- AuIrMg4Rh2 (#166): SevenNet-0 (machine-learned potential) wavenumber of the lowest-lying optical phonon at the Brillouin zone centre (negative if imaginary) 54.48 cm⁻¹
- CuAgGa2S3Te (Cm): MACE-MPA-0+D3(BJ) (machine-learned potential) volume 22 Å^3/atom
- Ni7Rh3 (#12): MACE-MPA-0 (machine-learned potential) (remark: without LO-TO splitting) highest optical phonon frequency at Γ 231 cm⁻¹
- Ge5Se4SnTe2 (#25): r²SCAN lattice parameter a 3.754 Å, cell parameter along the b axis 11.90 Å, unit-cell parameter c 6.957 Å, calculated density 5.626 g/cm3, average nearest-neighbor distance ⟨dNN⟩ 2.721 Å
- AgCo4Ni3 (#156), (0001) biaxial strain, ε = -1.5%: MACE-MPA-0 (machine-learned potential) energy relative to the unstrained structure 6.833 meV/atom, half-trace of the in-plane stress tensor (compression negative) -6.378 GPa
- Pt8Ti (#139), +1% [001] uniaxial strain, lateral dimensions fixed: EAM (force field) energy relative to the unstrained structure 1.459 meV/atom, uniaxial stress (tension positive) 2.962 GPa
- N5WZr4 (#166): r²SCAN heat of formation -1.6 eV/atom
- P2Te3 (#12): r²SCAN density of electronic states g(E) within roughly 0.2 eV on either side of the Fermi level 0.087 states/eV per atom